First-principles data

Q: What does DFT (LDA) give for an Ag-on-Mg substitution (AgMg) (site 3 of 3) in ordered Mg₀.₆₂₅Zn₀.₃₇₅O [P2/m] (1 in 10) (remark: doubtful: it includes the strain energy of another functional's geometry)?
A: The substitution energy is 6.77 eV.

Q: What does vdW-DF2 give for Ga substituting for B in Hf2Ru6B [Fm-3m] (1 in 4)?
A: The substitution energy is 2.72 eV.

Task: estimate the r²SCAN+SOC result for a B-on-Ge substitution (BGe) (site 1 of 7) in Sn₅Ge₇ [P3m1] (1 in 21) (remark: doubtful: it includes the strain energy of another functional's geometry).
Answer: substitution energy 1.71 eV

Task: estimate the DFT-HSE06 result for a Mo-on-Nb substitution (MoNb) in Zr₃NbN₄ [R3̄m] (1 in 4).
Answer: substitution energy 1.75 eV

Task: estimate the r²SCAN+rVV10 result for a Fe-on-Mn substitution (Fe_Mn) in V₂MoMn [P4/mmm] (1 in 8).
Answer: substitution energy 0.27 eV

Q: What does r²SCAN+rVV10 give for Nb substituting for Bi in MgBi2O6 [P42/mnm] (1 in 8)?
A: The substitution energy is -6.67 eV.

Task: estimate the DFT-PBEsol result for a Ga-on-Sn substitution (GaSn) (8-fold site) in Ni₆Cu₄Sn₃Bi [Cm] (1 in 9).
Answer: substitution energy -0.43 eV

Task: estimate the DFT-r2SCAN result for a Cl-on-S substitution (ClS) in CuAlSTe [I2₁2₁2₁] (1 in 8).
Answer: substitution energy 1.63 eV

Q: What does DFT (LDA) give for Br substituting for O in Ba2SrSeO6 [Fm-3m] (1 in 24) (remark: doubtful: it includes the strain energy of another functional's geometry)?
A: The substitution energy is 4.25 eV.

Task: estimate the DFT-HSE06 result for a C-on-N substitution (CN) in Ti₂ZnN [P6₃/mmc] (1 in 8).
Answer: substitution energy 1.63 eV

Task: estimate the r²SCAN+rVV10+SOC result for Sn substituting for In (next to 2 Ca, 8 In and 2 Rh) in CaRhIn4 [Pmma] (1 in 16) (remark: doubtful: it includes the strain energy of another functional's geometry).
Answer: substitution energy 0.09 eV

Q: What does optB88-vdW give for Rh substituting for In in L12 Pt3In [Pm-3m] (1 in 8) (remark: doubtful: it includes the strain energy of another functional's geometry)?
A: The substitution energy is 1.84 eV.